DFT results

- α-cristobalite SiO2(101) with 4.9 single silanols per nm², band of the O-C stretch of CH3 bonded to O (the higher in wavenumber of 2 such; 2 modes per cell) at the reacting site after the step Hf-O-H* + Ti(OMe)4 → Hf-O-Ti(OMe)3* + MeOH (earlier: HfCl4 binds at O-H and loses Cl as HCl, then H2O replaces the grafted group's Cl with OH, releasing HCl (three times)), 1.6 nm² cell: GGA-PBEsol (remark: the product may have lower forms) mean length of the stretching bonds 1.400 Å
- first intermediate in the aqueous cleavage of the Si-Si bond of SiF-Si across the dimer of a nine-atom cage cut from Si(100) and capped with H (a cluster model of silicon) by water, 3 further explicit waters, in pure water, associative path; at this point: adduct: ωB97M-V/SMD//B3LYP-D4 Si-Si Wiberg bond order (bond to the leaving group) 0.90, intrinsic atomic orbital charge on the central Si 0.79 e, intrinsic atomic orbital charge on the leaving Si 0.00 e, Si-O Wiberg bond order (new bond) 0.64
- Al,Ta:HfO2, orthorhombic Pbcn, 6.25% Al + 6.25% Ta on cation sites, epitaxially strained to the (001) plane of the polar phase at -2% biaxial strain, in its own lowest-energy orientation, single Hf28Al2Ta2O64 SQS: r2SCAN+rVV10 (remark: not checked against measurements) shortest edge of the pseudocubic cell 4.880 Å, middle edge of the pseudocubic cell 5.129 Å, longest edge of the pseudocubic cell 5.671 Å
- gas-phase TS for protolytic formation of Mo(CH3O)3F3 from Mo(CH3O)2F4 and CH3OH with release of HF, via the spin-singlet route: ωB97X-D3(BJ) magnitude of the imaginary frequency 329 cm-1, total Hirshfeld charge on the first reactant's atoms -0.01 e
- substitutional Zr replacing Hf at the monoclinic HfO2 (011) twin boundary, Hf site at 2.2 Å from the boundary plane, net charge 0, 1 solute/1.13 nm²: r2SCAN meta-GGA (remark: not checked against measurements) segregation energy from a substitutional site in bulk HfO2 (negative if bound) -0.08 eV
- amorphous oxide with a metal composition of In:Ga:Zn = 2:3:1, O atom (bonded to 2 Ga and 2 Zn; to 1 Ga and 2 Zn without the defect; 2.87 Å from the defect) at an O vacancy with one H 2.9 Å away (charge -1; as H on metal; the missing O was bonded to 2 In and 2 Ga; the metals nearest to the vacant site are Zn at 0.9 Å, In at 2.2 Å, In at 2.4 Å, Ga at 2.6 Å and Zn at 3.4 Å): r2SCAN meta-GGA (remark: such values missed their lab check; a learned potential made the glass; metals trap two of the electrons, and in HSE06 such forms are almost never as stable as charge +1) quadrupole coupling C_Q of ¹⁷O -3.61 MHz, field-gradient asymmetry η 0.50
- splitting of SiH3N(CH3)2* into N(CH3)2* and SiH3* on the silicon-terminated (10-12) face of NbSi2 already carrying 16.9 adsorbed niobium atoms per square nanometer, surface cell area 1.53 nm²: RPBE//rev-vdW-DF2 (remark: the surface itself rearranges; counts from the reactant's rearranged layer; the layer is metastable; only an estimate, as no saddle converged; the clean surface's value is doubtful) energy of the transition state less that on the clean surface, both relative to the gas -1.45 eV
- I atom transfer from adsorbed SiBrI to the Si-terminated Mo5Si3(110) surface, leaving SiBr*: RPBE//rev-vdW-DF2 activation barrier from the adsorbed reactant 0.33 eV
- the reaction (CH3)2NNH2* → N(CH3)2* + NH2* on Mo(110) precovered with 2.3 (EtCp) per nm², 1.75 nm² cell: harmonic transition-state theory on r2SCAN+rVV10//rev-vdW-DF2 (remark: the same calculation in rev-vdW-DF2 missed its lab check on clean surfaces' barriers; may be too fast, as any rise to the separated fragments isn't counted) log10 of the forward rate constant in s⁻¹ (200 °C) 8.0, log10 of the forward rate constant in s⁻¹ (300 °C) 8.8, log10 of the forward rate constant in s⁻¹ (400 °C) 9.3
- cobalt disilicide (CoSi2) (space group No. 225), In randomly substituted for Si, concentration 4% on the silicon sublattice, 2.9 per 100 sites overall: r2SCAN on PBEsol geometries density of states at the Fermi level 0.36 states/(eV atom)
- pristine Co(0001), surface Co atom (bonded to H and 9 Co; level with the adsorbate-free surface's top heavy atom; one of 2 alike) beside the adsorbed product of the step H2O → OH* + H* (H2O dissociates at a bond to H), coverage 1.19 × 10¹⁴ cm⁻²: r2SCAN+rVV10 (remark: the product may have lower forms) bond length Co-H 1.76 Å, shortest bond length Co-Co 2.39 Å, longest bond length Co-Co 2.52 Å
- Si–N bond cleavage by H3PO4 together with H3O⁺ in the silicon nitride cluster model Si(NH2)2(OH)-NH2 in aqueous solution, 3 extra explicit H2O, [preassociated etchant] = 1 M, associative mechanism: ωB97M-V/SMD//B3LYP-D4 (remark: this method missed its lab check; no saddle was found, so a constrained structure stands in for it) electronic energy of the first transition state relative to the separated reactants (Si-O forms) -91.1 kJ/mol
- shorted metal/ferroelectric/metal capacitor with a tetragonal PbTiO3 (001) film (space group P4mm) between a SrO-ended SrRuO3(001) bottom contact and an Au(001) top contact, 17 cation planes, TiO2-terminated, cubic perovskite SrRuO3 and fcc Au electrodes strained to the film, abrupt single-domain model, P down, away from the top interface: r2SCAN+rVV10 (remark: not checked against measurements; the top electrode is strained by up to 5.7%; sensitive to the k-mesh; carriers spilled into the film in r2SCAN+rVV10, so barriers and fields reflect a pinned band edge, not the interface) electric displacement field in the film's middle 61.2 μC/cm²
- the second intermediate in the aqueous cleavage of the Si-O bond of SiF-O at a bridgehead of the cage Si(OSiH2O)3SiH (a cluster model of SiO2) by HF, 3 further explicit waters, etchant at 1 mol/L, associative path; at this point: adduct: ωB97M-V/SMD//B3LYP-D4 Si-O Wiberg bond order (bond to the leaving group) 0.35, intrinsic atomic orbital charge on the central Si 1.98 e, intrinsic atomic orbital charge on the leaving O -0.86 e
- Cl at an O vacancy near the interface of a HfO2/SiO2 stack on Si(001), a-SiO2, 0.1 Å from interface 1 = upper Si(001) surface in contact with SiO2: r2SCAN meta-GGA (remark: one site in one model; the passivant doesn't stay bonded at the defect; its rebonding leaves an atom further out short of a bond; not checked against measurements) binding energy (positive if bound) relative to a free Cl atom (charge 0 before and after) 2.12 eV
- 4H-SiC (space group P63mc), C on Si's site next to vanadium (V, which isn't a vacancy) on Si's site, 4H polytype, charge -1, spin 1, on the quasi-cubic site of Si and the quasi-cubic site of Si, about C1 symmetry, nucleus: Si with 4 C at 1.85 to 1.91 Å, 3.06 Å from the atom with the most spin: HSE06 hybrid DFT (remark: the isotropic part lacks core polarization) isotropic ²⁹Si hyperfine coupling a -18.0 MHz, axial ²⁹Si hyperfine coupling b (A∥ = a + 2b) -0.82 MHz
- solid Pd(C9H5F5NO)2 (C9H5F5NO has SMILES [O-]C(=Cc1ccccn1)C(F)(F)C(F)(F)F), P21/c molecular crystal with 2 formula units in the primitive unit cell: rev-vdW-DF2 (remark: this method missed its lab check on differences between like compounds; melting and decomposition are ignored; this method overstates metal-organics' vapor pressures, on average over tenfold; this functional's sublimation energies depend on the pseudopotentials) log10 of the vapor pressure in Pa (25 °C) -7.7, log10 of the vapor pressure in Pa (150 °C) 0.2, log10 of the vapor pressure in Pa (200 °C) 2.1, log10 of the vapor pressure in Pa (250 °C) 3.7, sublimation temperature at a vapor pressure of 1 Torr 474 K
- bare m-WO3(001) surface, ordered monolayer of the carboxylic acid C8H8O2 (R-COOH → RCOO* + H*, R = benzyl, H* on a surface anion), molecules packed at 3.69 per nm², 2 to a cell: rev-vdW-DF2 (remark: this kind of calculation missed its lab check; such tilts were far too large; protons moved, so the layer isn't quite the equation's product) mean tilt of the tails from the surface normal 34 degrees
- Al(CH3)3* + NiCl2* → Al(CH3)3Cl* + NiCl* on Ni(111): optB88-vdW//rev-vdW-DF2 (remark: the same calculation in rev-vdW-DF2 missed its lab check; only an estimate, as no saddle converged) activation barrier from the separately adsorbed reactants 0.49 eV
- In-Ga-O in the amorphous phase (In:Ga at. ratio 1:2), In atom (neighbours O at 2.07, 2.07, 2.11, 2.12 and 2.42 Å; nearest metal Ga at 3.16 Å; 4.35 Å from the defect) at an O vacancy with one H 2.4 Å away (charge 0; as H on metal; the missing O was bonded to 2 In and 1 Ga; the metals nearest to the vacant site are Ga at 1.7 Å, In at 2.0 Å, In at 2.6 Å, In at 3.1 Å and Ga at 3.5 Å): HSE06 on r2SCAN geometries (remark: a learned potential made the glass; this form is never the stable one in HSE06) net s spin on the atom (in its PAW sphere) 0.003 electrons, net p spin on the atom (in its PAW sphere) 0.001 electrons, net d spin on the atom (in its PAW sphere) 0.000 electrons
- Sn monomer at a close-packed step on Nb(110): GGA-PBEsol distance to the nearest Nb atom (at the step's foot) 2.83 Å, Bader charge (at the step's foot) -0.50 e, magnitude of its Hirshfeld spin moment (at the step's foot) 0.00 μB
- gas-phase reaction MoH2Cp2 + SiH(OSiH3)3 → MoH(Si(OSiH3)3)Cp2 + H2, second reactant: a molecular model of a hydride; surface modeled: silica: ωB97M-V//ωB97X-D3(BJ) (remark: not checked against measurements) reaction enthalpy at 298 K -52.4 kJ/mol, Gibbs energy of reaction at 100 °C and 1 bar -23.9 kJ/mol, Gibbs energy of reaction at 200 °C and 1 bar -16.9 kJ/mol, Gibbs energy of reaction at 300 °C and 1 bar -10.3 kJ/mol, Gibbs energy of reaction at 400 °C and 1 bar -3.9 kJ/mol
- Al-terminated Al3Ti(110) surface with one Al atom at 1.1 Å depth replaced by Rh: r2SCAN+rVV10 on rescaled rev-vdW-DF2 geometries (remark: the same calculation in rev-vdW-DF2 missed its lab check on pure metals) substitution energy (Rh taken from solid Rh, Al returned to solid Al) -0.32 eV, segregation energy (from the like site 4.0 Å deep, negative if this site is favored) -0.80 eV
- the reaction CH3CH* → CH3* + CH* on Al/Cu-terminated θ-CuAl2(101): rev-vdW-DF2 (remark: not checked against measurements) reaction energy (each species adsorbed separately) 0.16 eV